Within r2SCAN+rVV10, Ge2 Sb2 Zr5 (Cmcm) is found to have a blueshift of the highest-frequency Raman-active mode under 1% linear compression of 12.9 cm-1. AuSi (Cmcm) was studied in r²SCAN, where its blueshift of the highest-frequency Raman-active mode under 1% linear compression equals 15.2 cm-1. Within r2SCAN+rVV10, Au2 Hg1 S3 Sn1 Te1 (Cm) is found to have a blueshift of the highest-frequency Raman-active mode under 1% linear compression of 3.77 cm-1. Within r²SCAN, Sc2 Si3 (Fdd2) is found to have a blueshift of the highest-frequency Raman-active mode under 1% linear compression of 19.1 cm-1. Ge2 Mo1 Ti2 (P4/mbm) was studied in PBEsol, where its blueshift of the highest-frequency Raman-active mode under 1% linear compression equals 18.2 cm-1.